Simulation summary

Task: estimate the optPBE-vdW result for CaS<sub>3</sub>Sn<sub>2</sub> (110) (No. 139) (5.7-Å-thick slab) (remark: doubtful: it includes the strain energy of another functional's geometry).
Answer: surface energy 0.29 J/m2

Q: What does LDA give for the (100) surface of Zn3Se2Te (I-4m2) (6.1 Å film)?
A: The ionization potential is 5.46 eV.

Task: estimate the r2SCAN result for NbRbS<sub>3</sub> (010) (No. 36) (12.2-Å-thick slab) (remark: doubtful: it includes the strain energy of another functional's geometry).
Answer: surface energy 0.14 J/m2

Q: What does AM05 give for the (11-20) surface of BaCa2Mg2In2 (R-3m) (5.1 Å film) (remark: doubtful: it includes the strain energy of another functional's geometry)?
A: The surface energy is 0.66 J/m2.

Q: What does HISS+SOC give for PdSbSr (11-20) (No. 187) (6.8-Å-thick slab)?
A: The density of states within about 0.2 eV of the Fermi level is 0.659 states/eV per atom.

Task: estimate the HSE06 result for Si substituting for Al (next to 3 Sb and 1 Se) in Al5Sb3Se3 (Pmm2) (10% Si).
Answer: calculated widest gap near the Fermi level 1.332 eV and calculated gap between filled and empty levels 0.000 eV

Task: estimate the r2SCAN result for the (010) surface of MgNi2As (Cmcm) (4.8 Å film).
Answer: surface energy 1.15 J/m2

Q: What does SevenNet-l3i5 (machine-learned potential) give for TiCu2Ni3 (Imm2)?
A: The bulk modulus is 205 GPa.